Computed values

Within LAK on r2SCAN geometries, GaP (F-43m) with Be on 6.25% of the Ga sites (1.5×10²¹ cm⁻³) (periodic array of neutral dopants, at the undoped r2SCAN lattice, no spin-orbit coupling) (remark: the same calculation in HSE06 missed its lab check) is found to have a rigid-band optical mass of the undoped host at the same hole density of 0.510 m_0 and an unscreened Drude plasma frequency of the pure host with equivalent rigid-band hole doping of 2.04 eV. BP (F-43m) with 6.25% of the B atoms replaced by Si (2.7×10²¹ cm⁻³) (periodic charge-neutral doping, pristine r2SCAN lattice constants, SOC not included) was studied in LAK on r2SCAN geometries (remark: the same calculation in HSE06 missed its lab check), where its electron effective mass from the plasma frequency (undoped host, rigid bands, same n) equals 0.452 m_0 and its unscreened free-carrier plasma energy from rigid filling of the undoped host's conduction bands to the same electron concentration equals 2.86 eV.